formula	symmetry	case	method	remark	surface formation energy [J/m²]
Ru4SrRbAs4 (001)	P4/mmm	-	r2SCAN	-	0.36
PtNi3Mg2 (10-12)	P63/mmc	-	r2SCAN	-	1.60
IrCr3Cd2S8 (100)	P4332	-	r2SCAN	may be polar	0.93
Co8V5Ti3Li3Si8 (11-20)	R3m	no spin	r2SCAN	-	2.90
Ru2TaZr (101)	P4/mmm	-	r2SCAN	-	2.16
AlInPtPd3 (011)	Pmn21	-	r²SCAN+rVV10	-	1.78
epsilon-SnCu3 (010)	Pmmn	-	r2SCAN	-	1.00
Os2Re6HfScHo2 (10-10)	P3m1	-	r2SCAN	-	2.49
AlGa2P3 (01-13)	P3m1	-	r2SCAN	may be polar	1.08
Pt2Pd2Co (11-2)	P2/m	-	r2SCAN	-	1.61
Al2Hf2O7	Fd-3m	(331) surface	r2SCAN	perhaps lowered by a distortion	1.06
GdAgHg7Cd3Te4Se8	P1	(1-10) surface	r²SCAN+rVV10	-	0.29
BaLaCuS3	Pnma	(101) surface	r2SCAN	-	0.56
Hg2Ag2Zr15Sb (130)	P42/m	-	r²SCAN+rVV10	-	2.02
BaCs2 (0001)	P63/mmc	-	r²SCAN+rVV10	-	0.12
CrAlCaO4 (101)	Pnma	-	r2SCAN	-	1.95
TiGeSi (110)	Fdd2	-	r2SCAN	-	1.67
Nb2SnBiS4 (0001)	R-3m	-	r²SCAN+rVV10	-	0.23
BiCuI4	P4122	(210) surface	r2SCAN	-	0.16
nickel orthovanadate (110)	Cmce	-	r2SCAN	-	1.07
Zr2SmN3 (10-13)	P-3m1	-	r2SCAN	-	1.64
NiCuTe2 (0001)	P-3m1	no spin	r2SCAN	-	0.08
Sn7Zn8Mg8Ge9AsN31 (201)	P1	-	r2SCAN	may be polar	1.64
IrNiSr2 (0001)	R3m	-	r²SCAN+rVV10	-	0.35